Calculated properties

NaMg4As3 [R-3m, rhombohedral] | r²SCAN | average volume of sodium atoms by Bader partitioning: 10.0 Å³ | average volume of magnesium atoms by Bader partitioning: 7.2 Å³ | average volume of arsenic atoms by Bader partitioning: 48.7 Å³
Cu(NH3)2Cl2 [Cmcm, orthorhombic] | r2SCAN+rVV10 | energy above the convex hull: 30 meV per atom | cohesive energy: 3.37 eV/atom | mass density: 2.43 g cm⁻³ [measured: Cu(NH3)2Cl2 (phase not stated): density = 2.32 g/cm³ (298 K)]
CsTl2CuCl5 [I4/mcm] | r2SCAN+rVV10 | magnitude of ms(Cu) with SOC: 0.51 Bohr magnetons
Y2MgGa3 [Fmmm, orthorhombic] | r²SCAN | avg. Im ε_inter for λ from 800 to 2500 nm: 29
Ti2Ni9Zn [P4/mmm, tetragonal] | r²SCAN | hyperbolic bandwidth: 0.00 eV | avg. Im ε_inter for λ from 800 to 2500 nm: 44
ScZrRuCu [F-43m] | r²SCAN | V/N: 17 A^3/atom
Pd2SeS [P-4m2, tetragonal] | HSE | calculated E_gap: 0.5 eV
NdSmO2Cl2 [P4mm, tetragonal] | r²SCAN | formation energy per atom: -3.4 eV/atom
BaMgGa3 [I-4m2, tetragonal] | r²SCAN | number of 5p electrons per barium atom in filled states: 5.9 | occupied Ba 5p band center relative to the Fermi level: -13.49 eV | number of 4s electrons per gallium atom in filled states: 1.3 | occupied Ga 4s band center relative to the Fermi level: -6.25 eV | number of 4p electrons per gallium atom in filled states: 2.6 | occupied Ga 4p band center relative to the Fermi level: -2.44 eV
HfAuZn2 [P4/mmm, tetragonal] | r²SCAN | Hf–Au nearest-neighbor distance: 2.84 Å | closest Zn–Zn contact distance: 2.84 Å
LaScF6 [Fm-3m, cubic] | r²SCAN | VB1–VB2 splitting: 0.00 eV
CrRuAs2 [Pmn21, orthorhombic] | r²SCAN | formation energy per atom: -0.4 eV/atom
MnGaAlO4 [Cmcm, orthorhombic] | r2SCAN+U | DOS effective mass md* of the conduction band: 0.35 m_e | Nc at room temperature: 5.2e+18 cm^-3 | energy separation to the next conduction band of the same spin: 2.96 eV | hole mass: 1.8 m_e | effective hole mass for density of states calculations: 5.2 m_e | Nv at room temperature: 3e+20 cm^-3
C13H10N4O [P-1, triclinic] | HSE | calculated E_gap: 4.0 eV
SrCa2Cu2 [P4/mbm, tetragonal] | r²SCAN | CIE L*: 83 | a* coordinate in CIELAB color space: 1 | CIE b*: 7 | chroma C*: 8
La2PtGa2 [C2/m, monoclinic] | r²SCAN | elastic tensor component C46: 2.4 GPa